{"compound": "monoclinic ZrO2(-111) hydroxylated to 4.5 bridged OH groups/nm²", "system": "Zr atom (bonded to 4 N, and to 2 O of the surface) of intact adsorbed Zr(NMe2)4, coverage 0.75 per nm²", "method": "r²SCAN ΔSCF on r²SCAN+rVV10 geometries", "remark": "its lab check passed, but had no case like this; its calibration, in a metal, may not carry over; a bond of the surface opens; less sure for a transition metal in a compound", "Zr 3d5/2 core-level binding energy (CLBE, from the surface's pre-adsorption vacuum level, aligned to one measured peak) [eV]": 185.57}